Computed values

| formula | space group | functional | result |
|---|---|---|---|
| Na$_{12}$V$_4$O$_{15}$(O$_2$) | Pm, #6 | r²SCAN | density 2.64 g/cm³; decomposition energy (negative if stable) 28 meV/atom; E$_{coh}$ 4.67 eV per atom |
| Cs$_2$ScTiO$_3$N | P2$_1$/m, #11 | r2SCAN+rVV10 | formation energy per atom -2.52 eV per atom |